## Mo3Nb4Ru (P4/mmm)
r2SCAN results
volume: 16.5 Å³ per atom

## MoS5TeV2 (P3m1)
LDA results
remark: doubtful: it includes the strain energy of another functional's geometry
formation energy: -0.89 eV per atom

## CMo2 (P-3m1)
r2SCAN+SOC results
density of states within about 0.4 eV of the Fermi level: 0.512 states/eV per atom

## S2Sb (C2/m)
rVV10 results
remark: without LO-TO splitting
highest zone-center phonon frequency: 446 cm⁻¹

## Pd5SeZn (P4/mmm)
PBEsol results
resistivity at 300 K: 25.6 μΩ cm

## Co4Ti3Fe (Im-3m), on the lattice of Co4Mn3Fe
LDA results
density of states within about 0.2 eV of the Fermi level: 1.277 states/eV per atom
spin polarisation near the Fermi level: -57.43 %
largest spin moment on one atom: 2.004 μB

## NbNi (P4/mmm), on the lattice of VNi
r2SCAN results
computed band gap: 0.00 eV

## D022 VNi3 (I4/mmm), +2.25% shear strain between [100] and [001]
PET-OMat-S (machine-learned potential) results
energy relative to the unstrained cell: 2.306 meV/atom
shear stress: 2.954 GPa

## hexagonal GeO2
HSE06 results
computed smallest direct gap: 5.574 eV
experiment: band gap = 6.6 eV (hexagonal, quartz type)

## As6BaSr8 (R-3)
PBEsol results
lowest optical phonon at the zone centre (negative if imaginary): 49.69 cm⁻¹

## Nb3S8Sn (P-3m1)
LDA (VWN) results
density of states within about 0.4 eV of the Fermi level: 0.457 states/eV per atom

## Al2Hf6Pt (P-62m), biaxial ε_∥ = -2%, (11-20) plane
HISS results
computed band gap: 0.00 eV

## Bi4K3RbSr4 (I4mm)
DD-RSH-CAM results
computed band gap: 1.46 eV

## SrCa2SSe2 (Immm), -3.6% biaxial strain in the (001) plane
PBEsol results
remark: without LO-TO splitting
highest zone-center phonon frequency: 274 cm⁻¹

## Ca2Ge3Ru4SiSr2 (I4mm)
TPSS results
remark: doubtful: it includes the strain energy of another functional's geometry
formation energy: -0.53 eV per atom

## Br2Cl4Rb2Sn (I4/mmm)
r2SCAN results
density: 3.502 g/cm³
mean distance to the nearest neighbour: 2.760 Å
lattice constant a: 7.350 Å
lattice constant c: 10.38 Å
mean distance from the Sn site to its 6 nearest neighbours: 2.506 Å

## AsIn4NSb2 (Pmm2)
PET-OMAD-S (machine-learned potential) results
shear modulus (Hill average): 18.76 GPa
Young's modulus (Hill average): 50.53 GPa
highest zone-centre vibration of the computed cell: 459.3 cm⁻¹
energy of mixing from In4NAs3 and In4NSb3 in the Pmm2 structure: 21.88 meV/atom
Poisson's ratio (Hill average): 0.347
Vickers hardness (empirical estimate): 2.832 GPa

## HfSiTi (I4/mmm)
r2SCAN results
formation energy: -0.76 eV per atom

## Al3CaGe (Cm), keeping the CaGa3Ge lattice
PBEsol results
density of states within about 0.2 eV of the Fermi level: 0.299 states/eV per atom
Drude plasma energy (mean over directions): 4.654 eV
resistivity times mean free path, ρλ (mean over directions): 18.95 10⁻¹⁶ Ω m²

## MgCdZn2S4 (P-42m)
r2SCAN results
volume: 21.7 Å³ per atom

## B19 MoRh (Pmma), +1.2% uniaxial strain along [010]
HISS results
lowest optical phonon at the zone centre (negative if imaginary): -118.6 cm⁻¹

## Sc3GeSe2 (Immm), +3% uniaxial strain along [100]
r2SCAN results
remark: without LO-TO splitting
highest zone-center phonon frequency: 252 cm⁻¹

## RhCo3Pt2 (P2/m)
BLYP+SOC results
net magnetic moment: 1.07 μB per atom

## SrPdO3 (P6322)
SevenNet-0 (machine-learned potential) results
formation energy: -1.42 eV per atom

## wurtzite GaN (P63mc), +2.4% uniaxial deformation along [1-100]
PBEsol on HSE06 bands + spin-orbit coupling results
electron mobility at 300 K (mean over directions): 1748 cm²/(V s)
electron mobility at 300 K (along the stress): 1846 cm²/(V s)
electron mobility at 300 K (across the stress, on average): 1699 cm²/(V s)
hole mobility at 300 K (mean over directions): 100.4 cm²/(V s)
hole mobility at 300 K (along the stress): 45.82 cm²/(V s)
hole mobility at 300 K (across the stress, on average): 127.6 cm²/(V s)
experiment: unstrained GaN (hexagonal, P63mc): electron mobility = 900 cm²/(V s) (298 K); unstrained GaN (wurtzite, P63mc): hole mobility = 30 cm²/(V s) (300 K)

## PdPt3Sn4 (Pm)
PBEsol results
volume: 19.2 Å³ per atom

## Al5AsN2P2 (R3m), -3% uniaxial deformation along [1-100]
PBEsol results
volume: 16.3 Å³ per atom

## AuCaRuSi2 (I-4m2)
r2SCAN-L results
volume: 17.5 Å³ per atom

## BiF6HgLi (P3)
G0W0+BSE results
binding energy of the lowest direct exciton: 1.462 eV
energy of the lowest bright exciton: 5.600 eV
refractive index at 589 nm with excitons: 1.770

## V6Sn2O (P-3m1), on the lattice of Ti6Sn2O
LDA results
density of states within about 0.2 eV of the Fermi level: 0.878 states/eV per atom

## Al3As2GaN2 (P3m1)
rMS-RPBEl results
formation energy: -0.31 eV per atom

## Cu2InNi (I-4m2), keeping the NiAgCu2 lattice
vdW-DF results
density of states within about 0.2 eV of the Fermi level: 0.463 states/eV per atom
mean Fermi velocity: 6.951 10⁵ m/s
largest spin moment on one atom: 0.000 μB